First-principles data

We ran r2SCAN+rVV10//rev-vdW-DF2 on Rh(acac)(cod) adsorbed on Rh(211) precovered with 11.2 B per nm² (1.78 nm² cell, acac: acetylacetonate, cod: 1,5-cyclooctadiene) (remark: the same calculation in rev-vdW-DF2 missed its lab check on clean surfaces; the surface itself rearranges; the slab's lower magnetic state isn't used) and found that its E_ads (negative if bound) is -3.56 eV.

When hexafluoroacetylacetone (enol) adsorbed on bare bixbyite In2O3(111) (coverage 0.56 × 10¹⁴ cm⁻², molecular state) is calculated with HSE06-D3//r2SCAN+rVV10 (remark: not checked against measurements), the adsorption energy E_ads (negative = exothermic) is -2.39 eV.

When CF4 adsorbed on fluorinated rutile TiO2(110) with 5.2 terminal and 5.2 bridging F per nm² (coverage 0.87 × 10¹⁴ cm⁻², molecular state) is calculated with RPBE-D3//r2SCAN+rVV10 (remark: not checked against measurements; depends on the slab's thickness; the surface is metastable, as it has a lower form), the adsorption energy E_ads (negative = exothermic) is -0.12 eV.

When MoO2I2 adsorbed on the Mo(321) surface precovered with 12.6 × 10^14 NH/cm² (slab cell with a surface area of 1.11 nm²) is calculated with rev-vdW-DF2 (remark: this method missed its lab check on clean surfaces; it may split as it lands), the E_ads (negative if bound) is -4.07 eV.

We ran r2SCAN+rVV10 on SiMe3(NHSiMe3) adsorbed on Ge(100)-(2×1), with one OH and one H on each dimer, and every OH on the same side of the row (coverage 0.78 × 10¹⁴ cm⁻², molecular state) (remark: not checked against measurements) and found that its adsorption energy E_ads (negative = exothermic) is -0.92 eV.

When atomic iodine on the (0001) surface of ruthenium precovered with 1.9 ethylcyclopentadienyl groups per square nanometer (slab cell with a surface area of 1.59 nm²) is calculated with RPBE//rev-vdW-DF2 (remark: the same calculation in rev-vdW-DF2 missed its lab check on clean surfaces), the E_ads (negative if bound) is -2.42 eV.

We ran HSE06-D3//r2SCAN+rVV10 on CHF3 on GaN(0001), top Ga atoms three-quarters NH2-terminated and one-quarter NH3-terminated (coverage 0.95 × 10¹⁴ cm⁻², molecular state) (remark: not checked against measurements; the slab has an unscreened polarization field) and found that its adsorption energy E_ads (negative = exothermic) is -0.21 eV.

When adsorbed HI on Ir(111) with preadsorbed F at 13.6 atoms/nm² (slab cell with a surface area of 1.03 nm²) is calculated with rev-vdW-DF2 (remark: this method missed its lab check on clean surfaces; an adsorbed state may be short-lived), the E_ads (negative if bound) is -1.59 eV.

We ran RPBE-D3//r2SCAN+rVV10 on SiH3(NMe2) adsorbed on bare InAs(110) (coverage 0.64 per nm², intact) (remark: the same calculation in r2SCAN+rVV10 missed its lab check) and found that its adsorption energy E_ads (negative = exothermic) is -0.72 eV.

When CH3N(CH3)CH2CHCH2 adsorbed on Al/Cu-terminated θ-CuAl2 (101) slab is calculated with r2SCAN+rVV10//rev-vdW-DF2 (remark: the same calculation in rev-vdW-DF2 missed its lab check), the E_ads (negative if bound) is -1.89 eV and the ΔE_form with CH4, NH3 and H2 gases as the energy reference is 4.11 eV.

We ran r2SCAN+rVV10//rev-vdW-DF2 on CO2 at Al-terminated ZrAl3(110) (D0₂₃ phase) (remark: the same calculation in rev-vdW-DF2 missed its lab check) and found that its E_ads (negative if bound) is -1.05 eV and its ΔE_form with H2O, CH4 and H2 gases as the energy reference is 1.27 eV.

When acetylacetone (enol) adsorbed on AlN(10-10), with one F on each top Al and one H on each top N (coverage 1.08 × 10¹⁴ cm⁻², molecular state) is calculated with ωB97M-V//r2SCAN+rVV10 (remark: not checked against measurements), the adsorption energy E_ads (negative = exothermic) is -0.82 eV.

When SiHMe3 adsorbed on hydroxylated bixbyite Y2O3(111), with 3.1 bridging OH per nm² (coverage 0.52 × 10¹⁴ cm⁻², molecular state) is calculated with HSE06-D3//r2SCAN+rVV10 (remark: not checked against measurements; at best metastable, as a reacted form is lower in r2SCAN+rVV10), the adsorption energy E_ads (negative = exothermic) is -0.86 eV.

We ran rev-vdW-DF2//r2SCAN+rVV10 on InMe3 adsorbed on hydroxylated α-Al2O3(1-102), with 4.1 terminal OH and 4.1 bridging OH per nm² (coverage 0.82 per nm², intact) (remark: not checked against measurements) and found that its adsorption energy E_ads (negative = exothermic) is -1.03 eV.

When SiH3(NMe2) adsorbed on GaAs(110), with one OH on each top Ga and one H on each top As (coverage 0.74 × 10¹⁴ cm⁻², molecular state) is calculated with rev-vdW-DF2//r2SCAN+rVV10 (remark: not checked against measurements; the surface is metastable, as it has a lower form; a bond of the surface opens), the adsorption energy E_ads (negative = exothermic) is -0.64 eV.

We ran ωB97M-V//r2SCAN+rVV10 on GeH4 adsorbed on aminated monoclinic HfO2(001), with 3.8 bridging NH2 and 3.8 bridging OH per nm² (coverage 0.95 per nm², intact) (remark: not checked against measurements; the surface is metastable, as it has a lower form) and found that its adsorption energy E_ads (negative = exothermic) is -0.37 eV.